Calculated properties

Within HSE06 ΔSCF on r2SCAN+rVV10 geometries, a C atom (bonded to 2 H and 2 C; one of 2 alike) of intact adsorbed Mg(EtCp)2 on α-cristobalite SiO2 (101) with silanol number αOH = 4.9 nm⁻² (single silanols) (surface coverage 0.61 nm⁻²) (remark: not checked against measurements) is found to have a core-level C 1s binding-energy shift (relative to C bonded to 2 H and 2 C in gaseous Mg(EtCp)2) of -0.90 eV.
A C atom (in C5H7O2; bonded to 3 H and C; one of 2 alike) of reacted acetylacetone (enol) (split into C5H7O2 (on Hf) and H (on O)) on bare (-111) surface of monoclinic HfO2 (surface coverage 0.76 nm⁻²) was studied in HSE06 ΔSCF on r2SCAN+rVV10 geometries (remark: not checked against measurements; other products may be lower), where its core-level C 1s binding-energy shift (relative to C bonded to 3 H and C in gaseous Hacac, 1.50 Å from its heavy neighbour) equals -0.64 eV.
A C atom (bonded to O and 2 C) of intact adsorbed hexafluoroacetylacetone (enol) on (2×2)-O/Ru(0001) (0.25 ML, hcp hollow) (surface coverage 0.99 nm⁻²) was studied in PBEsol ΔSCF on r2SCAN+rVV10 geometries (remark: not checked against measurements), where its core-level C 1s binding-energy shift (relative to C bonded to O and 2 C in gaseous Hhfac, 1.31, 1.36 and 1.52 Å from its heavy neighbours, after adding the adsorbate-free surface's work function) equals -3.18 eV.
A C atom (bonded to 3 H and C; C-C 1.49 Å) of intact adsorbed acetone on amorphous Al2O3 with 7.2 OH groups/nm² (surface coverage 0.90 nm⁻²) was studied in HSE06 ΔSCF on r2SCAN+rVV10 geometries (remark: not checked against measurements; one small patch, and a learned potential made the glass; the surface is metastable, as it has a lower form), where its core-level C 1s binding-energy shift (relative to C bonded to 3 H and C in gaseous acetone) equals 0.53 eV.
A C atom (in C5H9O2; bonded to H and 2 C) of reacted acetylacetone (enol) (turned into C5H9O2 (with H from the slab, on Si)) on H/Si(111) (1 ML, one H on each top Si) (surface coverage 0.87 nm⁻²) was studied in r2SCAN ΔSCF on r2SCAN+rVV10 geometries (remark: not checked against measurements; other products may be lower), where its core-level C 1s binding-energy shift (relative to C bonded to H and 2 C in gaseous Hacac) equals -1.62 eV, its initial-state part of the C 1s shift (relative to C bonded to H and 2 C in gaseous Hacac) equals -0.21 eV and its final-state (screening) part of the C 1s shift (relative to C bonded to H and 2 C in gaseous Hacac) equals -1.41 eV.